First-principles data

Calculations on the reaction Nb-O + HBr → Nb-Br + H-O of one molecule with one Nb-O bond in a-Nb2O5 (for one representative 1.94 Å Nb–O bond, attacked Nb coordinated by 7 O, leaving O by 2 Nb, Nb–O–Nb angle 166°) with rev-vdW-DF2 on r2SCAN+rVV10 geometries (remark: not checked against measurements; a learned potential made the glass; the search is unsure in glasses with a metal) yield an encounter complex energy relative to the infinitely separated molecule and glass of 0.91 eV.
Calculations on an unsupported (010) nanosheet comprising 6 cationic layers of orthorhombic Pca21-ZrO2 (polar axis c, 2×1 cell, bare, 1 Ti for Zr per 54 Å² cell, dopants in the outermost cation layer) with PBEsol on r2SCAN+rVV10 geometries (remark: the same calculation in r2SCAN+rVV10 missed its lab check) yield a Ti seg. energy vs. mid-film position (favorable when negative) of -0.559 eV per Ti.